first transition state in the aqueous cleavage of the Si-O bond of Si-OH at a bridgehead of the cage Si(OSiH2O)3SiH (a cluster model of SiO2) by water (helped by H3PO4), 3 further explicit waters, etchant at 1 mol/L, associative path; at this point: Si-O forms / ωB97M-V/SMD//B3LYP-D4 / Si–O(leaving group) Wiberg bond index 0.75 / IAO charge on the central Si atom 1.90 e / charge of the departing O atom in the intrinsic atomic orbital basis -0.85 e / WBI of the forming Si–O bond 0.19
low-density amorphous InGaZnO₄ (5.53 g/cm³), O vacancy holding two H (charge +2) / r2SCAN meta-GGA (remark: not checked against measurements; a learned potential made the glass; with the core hole its sign may differ; some sites include a lasting rearrangement of the glass) / 1σ spread over 8 sites of the initial-state O 1s core-level shift, site-averaged over non-hydroxyl O atoms within 4 Å of the defect, relative to those atoms without the defect 0.06 eV